## interstitial H near the interface of HfO2/SiO2 on Si(001) (model 2), 0.6 Å into the Si from interface 4, the lower (001) face of Si against SiO2, bonded to 1 O at charge +1, bonded to 1 Hf + 1 Si at charge -1
DFT-HSE06 results
remark: one site in one model; a metastable level; its depth differs with its charge; this method missed its lab check
Fermi energy relative to the Si VBM at which charge states 0 and -1 are equally stable: 0.22 eV
E_c − E(0/-1), Si: 0.91 eV
(0/-1) charge transition level above the VBM of amorphous HfO₂: 2.96 eV
depth of the (0/-1) defect level below the conduction band edge of amorphous HfO₂: 2.60 eV
(0/-1) charge transition level above the VBM of amorphous SiO₂: 3.93 eV
depth of the (0/-1) defect level below the conduction band edge of amorphous SiO₂: 3.54 eV

## interstitial H atom near the interface of a SiO₂ layer on Si(110), interface 1, 0.3 Å deep in Si, 1 bonded Si neighbours when charged +1, 1 when charged -1
DFT-r2SCAN results
remark: one site in one model; a metastable level in HSE06; its rebonding leaves an atom further out short of a bond; the same calculation in HSE06 missed its lab check
Fermi energy relative to the Si VBM at which charge states 0 and -1 are equally stable: 0.35 eV